- B1 magnesium monoxide, substitutional chromium impurity at the magnesium site, net spin 2 μB at charge +2 and 3 μB at charge +1: DFT-r2SCAN (remark: such values missed their lab check) effective phonon energy ħΩ in charge state +2, along the +2/+1 configuration coordinate 71 meV, relaxation energy in charge state +1, from the equilibrium geometry of charge state +2 1.11 eV, Huang–Rhys factor on the q = +1 potential energy surface, starting from the q = +2 structure 14, effective phonon energy ħΩ in charge state +1, along the +2/+1 configuration coordinate 72 meV, full width at half maximum of the emission band at 0 K for electron capture at charge +2 0.71 eV
- monoclinic hafnium(IV) oxide, complex formed by a substitutional zirconium impurity at the hafnium site and a substitutional lanthanum impurity at the hafnium site, net spin 2 μB at charge +1 and 1 μB at charge 0: HISS (remark: such values missed their lab check) effective phonon energy ħΩ in charge state +1, along the +1/0 configuration coordinate 36 meV, relaxation energy in charge state 0, from the equilibrium geometry of charge state +1 1.47 eV, Huang–Rhys factor on the q = 0 potential energy surface, starting from the q = +1 structure 35, effective phonon energy ħΩ in charge state 0, along the +1/0 configuration coordinate 37 meV, full width at half maximum of the emission band at 0 K for electron capture at charge +1 0.63 eV
- monoclinic zirconium(IV) oxide, substitutional tin impurity at the zirconium site, net spin 1 μB at charge +1 and 0 μB at charge 0: DFT-HSE06 (remark: such values missed their lab check) effective phonon energy ħΩ in charge state +1, along the +1/0 configuration coordinate 31 meV, relaxation energy in charge state 0, from the equilibrium geometry of charge state +1 1.23 eV, Huang–Rhys factor on the q = 0 potential energy surface, starting from the q = +1 structure 31, effective phonon energy ħΩ in charge state 0, along the +1/0 configuration coordinate 35 meV, full width at half maximum of the emission band at 0 K for electron capture at charge +1 0.56 eV
- anatase titanium(IV) oxide [I4₁/amd, tetragonal], substitutional magnesium impurity at the titanium site, net spin 1 μB at charge +1 and 0 μB at charge 0: DFT-r2SCAN (remark: the same atoms are lower as another defect; such values missed their lab check) effective phonon energy ħΩ in charge state +1, along the +1/0 configuration coordinate 34 meV, relaxation energy in charge state 0, from the equilibrium geometry of charge state +1 1.24 eV, Huang–Rhys factor on the q = 0 potential energy surface, starting from the q = +1 structure 25, effective phonon energy ħΩ in charge state 0, along the +1/0 configuration coordinate 43 meV, full width at half maximum of the emission band at 0 K for electron capture at charge +1 0.61 eV